Simulation summary

Crystal  Symmetry  System  Theory  Remark  Result
TaAl3  I4/mmm  cleavage on the (101) plane, D022 structure  DFT-r2SCAN  this method missed its lab check; r2SCAN probably overstates the clean faces' magnetism; leaves out plastic flow and lattice trapping  ideally brittle (Griffith) mode I toughness, minimised over crack front orientation 1.06 MPa m^0.5; maximum Griffith mode-I fracture toughness over crack-front directions 1.07 MPa m^0.5
HfSi₂  Cmcm  (110) cleavage, C49 (axis setting c < a < b)  DFT-r2SCAN  this method missed its lab check; r2SCAN probably overstates the clean faces' magnetism; may depend on the slab's thickness; the slab may have begun to change phase, so it may depend on the thickness; leaves out plastic flow and lattice trapping  ideally brittle (Griffith) mode I toughness, minimised over crack front orientation 0.94 MPa m^0.5; maximum Griffith mode-I fracture toughness over crack-front directions 0.99 MPa m^0.5
Hf  P6₃/mmc  (11-20) cleavage  DFT-r2SCAN  this method missed its lab check; r2SCAN probably overstates the clean faces' magnetism; leaves out plastic flow and lattice trapping  mode I Griffith fracture toughness 0.83 MPa m^0.5